DFT results

- amorphous InGaZnO_x (In/Ga/Zn molar ratio 1/2/1), In atom (neighbours O at 2.06, 2.14, 2.15, 2.18, 2.27 and 2.43 Å; nearest metal Zn at 3.11 Å; 4.31 Å from the defect) at an O vacancy (charge +1; the missing O was bonded to 3 Ga; nearest metals Ga at 1.7 Å, Ga at 2.7 Å, Ga at 3.2 Å, Zn at 3.3 Å and Zn at 3.4 Å): HSE06 on r2SCAN geometries (remark: a learned potential made the glass; this form is never the stable one in HSE06) integrated s spin density within the atom's PAW sphere 0.002 electrons, spin-up minus spin-down p occupancy of the atom's PAW sphere 0.000 electrons, atomic d spin population ρ_d within the PAW radius 0.000 electrons
- a-InGaZnO4 at a low density of 5.24 g/cm³, O atom (neighbours Ga at 1.80 Å (which has 3 O), Zn at 1.97 Å (4 O), Zn at 2.00 Å (4 O); 2.63 Å from the defect) at an O vacancy (charge +1; the missing O was bonded to 2 Ga and 1 Zn; nearest metals Ga at 1.8 Å, Ga at 1.8 Å, Zn at 2.2 Å, Ga at 3.2 Å and In at 3.4 Å): r²SCAN (remark: a learned potential made the glass; this form is never the stable one in HSE06) integrated s spin density within the atom's PAW sphere 0.005 electrons, spin-up minus spin-down p occupancy of the atom's PAW sphere 0.056 electrons
- amorphous In-Ga-Zn oxide (In:Ga:Zn = 1:3:6), O atom (neighbours Ga at 1.82 Å (which has 4 O), Ga at 1.86 Å (3 O), Zn at 1.99 Å (4 O); 2.97 Å from the defect) at an O vacancy holding one H (charge 0; as H on metal; the missing O was bonded to 1 In, 2 Ga and 1 Zn; nearest metals Ga at 1.7 Å, Ga at 1.9 Å, Zn at 1.9 Å, In at 2.6 Å and Ga at 3.2 Å): HSE06 on r2SCAN geometries (remark: a learned potential made the glass; this form is never the stable one in HSE06) integrated s spin density within the atom's PAW sphere 0.006 electrons, spin-up minus spin-down p occupancy of the atom's PAW sphere 0.070 electrons
- amorphous InGaZnO_x (In/Ga/Zn molar ratio 2/1/3), O atom (neighbours Zn at 2.03 Å (which has 4 O), Zn at 2.09 Å (4 O), In at 2.20 Å (4 O), In at 2.20 Å (6 O); 4.89 Å from the defect) at an O vacancy holding one H (charge 0; as H on metal; the missing O was bonded to 2 In and 1 Zn; nearest metals Zn at 1.8 Å, In at 2.1 Å, In at 2.3 Å, In at 3.4 Å and Zn at 3.4 Å): LAK on r2SCAN geometries (remark: a learned potential made the glass; it may ionize in a larger cell; this form is never the stable one in HSE06) integrated s spin density within the atom's PAW sphere 0.006 electrons, spin-up minus spin-down p occupancy of the atom's PAW sphere 0.056 electrons
- amorphous InGaZnO_x (In/Ga/Zn molar ratio 1/3/2), Ga atom (neighbours O at 1.83, 1.88, 1.95 and 2.07 Å; nearest metal Ga at 2.99 Å; 1.67 Å from the defect) at an O vacancy (charge +1; the missing O was bonded to 3 Ga; nearest metals Ga at 1.7 Å, Ga at 1.7 Å, Zn at 3.1 Å, Ga at 3.3 Å and Zn at 3.3 Å): HSE06 on r2SCAN geometries (remark: a learned potential made the glass; this form is never the stable one in HSE06) integrated s spin density within the atom's PAW sphere 0.017 electrons, spin-up minus spin-down p occupancy of the atom's PAW sphere 0.030 electrons, atomic d spin population ρ_d within the PAW radius 0.014 electrons
- amorphous Ga-Zn mixed oxide with a molar Ga-to-Zn ratio of 1:1, Ga atom (neighbours O at 1.83, 1.83, 1.86 and 1.87 Å; nearest metal Zn at 3.12 Å; 4.72 Å from the defect) at an O vacancy (charge +1; the missing O was bonded to 2 Ga and 2 Zn; nearest metals Ga at 1.9 Å, Zn at 1.9 Å, Zn at 2.5 Å, Zn at 3.0 Å and Ga at 3.1 Å): LAK on r2SCAN geometries (remark: a learned potential made the glass; this form is never the stable one in HSE06) integrated s spin density within the atom's PAW sphere 0.007 electrons, spin-up minus spin-down p occupancy of the atom's PAW sphere 0.006 electrons, atomic d spin population ρ_d within the PAW radius 0.001 electrons
- amorphous InGaZnO_x (In/Ga/Zn molar ratio 1/1/2), Zn atom (neighbours O at 1.99, 2.03, 2.05 and 2.07 Å; H at 1.71 Å; nearest metal Zn at 2.91 Å; 1.71 Å from the defect) at interstitial H (charge 0; as H on metal; nearest metals Zn at 1.7 Å, Zn at 1.7 Å, Ga at 2.7 Å, Zn at 3.1 Å and In at 3.2 Å): LAK on r2SCAN geometries (remark: a learned potential made the glass; the structure isn't a minimum in HSE06; this form is never the stable one in HSE06) integrated s spin density within the atom's PAW sphere -0.006 electrons, spin-up minus spin-down p occupancy of the atom's PAW sphere 0.002 electrons, atomic d spin population ρ_d within the PAW radius 0.067 electrons
- Ga2O3 in the amorphous state, Ga atom (neighbours O at 1.85, 1.90 and 1.93 Å; H at 1.76 Å; nearest metal Ga at 2.89 Å; 1.75 Å from the defect) at an O vacancy holding one H (charge 0; as H on metal; the missing O was bonded to 3 Ga; nearest metals Ga at 1.7 Å, Ga at 1.8 Å, Ga at 2.1 Å, Ga at 3.4 Å and Ga at 3.4 Å): r²SCAN (remark: a learned potential made the glass; this form is never the stable one in HSE06) integrated s spin density within the atom's PAW sphere 0.025 electrons, spin-up minus spin-down p occupancy of the atom's PAW sphere 0.027 electrons, atomic d spin population ρ_d within the PAW radius 0.012 electrons
- amorphous InGaZnO_x (In/Ga/Zn molar ratio 5/1/6), O atom (neighbours Ga at 1.82 Å (which has 3 O), Zn at 1.94 Å (4 O), Zn at 1.96 Å (4 O); 3.13 Å from the defect) at an O vacancy holding one H (charge 0; as H on metal; the missing O was bonded to 3 In and 1 Ga; nearest metals In at 2.2 Å, Ga at 2.5 Å, In at 2.7 Å, In at 2.9 Å and Zn at 3.4 Å): r²SCAN (remark: a learned potential made the glass; it may ionize in a larger cell; this form is never the stable one in HSE06) integrated s spin density within the atom's PAW sphere 0.007 electrons, spin-up minus spin-down p occupancy of the atom's PAW sphere 0.064 electrons
- amorphous In-Zn mixed oxide with a molar In-to-Zn ratio of 1:1, H atom (neighbours Zn at 1.77 Å (which has 4 O), In at 1.84 Å (4 O); nearest O at 2.38 and 2.39 Å) at an O vacancy holding one H (charge 0; as H on metal; the missing O was bonded to 2 In and 2 Zn; nearest metals In at 2.0 Å, Zn at 2.1 Å, In at 2.2 Å, Zn at 2.3 Å and Zn at 3.0 Å): HSE06 on r2SCAN geometries (remark: a learned potential made the glass; it may ionize in a larger cell; this form is never the stable one in HSE06) integrated s spin density within the atom's PAW sphere 0.004 electrons
- amorphous InGaZnO_x (In/Ga/Zn molar ratio 3/2/1), O atom (neighbours Ga at 1.82 Å (which has 3 O), In at 2.14 Å (6 O), In at 2.17 Å (6 O); 2.98 Å from the defect) at an O vacancy (charge +1; the missing O was bonded to 1 In and 2 Ga; nearest metals Ga at 1.8 Å, Ga at 2.1 Å, In at 2.6 Å, Ga at 3.3 Å and Zn at 3.6 Å): r²SCAN (remark: a learned potential made the glass; it may ionize in a larger cell; this form is never the stable one in HSE06) integrated s spin density within the atom's PAW sphere 0.005 electrons, spin-up minus spin-down p occupancy of the atom's PAW sphere 0.036 electrons